DFT results

| Compound | Symmetry | System | Functional | Result | expt. |
|---|---|---|---|---|---|
| CaNi3ZnAl | P2/m | - | DFT-LDA | lowest optical-branch frequency at the BZ center (negative for an imaginary mode) 115.0 1/cm | - |
| FeGa2O4 | P-3m1 | - | r2SCAN+rVV10 | formation enthalpy -1.82 eV atom⁻¹ | - |
| B2PAs | P-4m2 | under 4 GPa | SOGGA11 | calculated E_g^dir 1.023 eV | - |
| Cs2TlInF6 | Fm-3m | - | DFT-LDA | cell volume per atom 19.5 Å³/atom | - |
| Zn4SSe3 | P3m1 | - | DFT (PBEsol) | formation enthalpy -0.70 eV atom⁻¹ | - |
| LaNiO4 | P-1 | +2% uniaxial strain parallel to [001] | DFT (PBEsol) | density of states N(E) averaged over approximately E_F ± 0.2 eV 0.529 states/eV per atom; electron spin polarization in an energy window around E_F -77.41 %; largest on-site spin moment 0.517 Bohr magnetons; ΔE vs. the undeformed cell 1.301 meV per atom; axial stress under uniaxial loading (tensile positive) 1.722 GPa | - |
| VAg3 | Pm-3m | - | r2SCAN meta-GGA | lowest optical-branch frequency at the BZ center (negative for an imaginary mode) 107.6 1/cm | - |
| Ge2N2O | Cmc21 | -1% uniaxial strain parallel to [010] | r2SCAN meta-GGA | lowest optical-branch frequency at the BZ center (negative for an imaginary mode) 143.6 1/cm; mean high-frequency relative permittivity 3.842; long-wavelength refractive index n_∞ averaged over polarisation directions 1.960 | Ge2N2O (phase not stated): refractive index = 1.8 (film, GeO2 layer nitrided by long ammonia anneal) |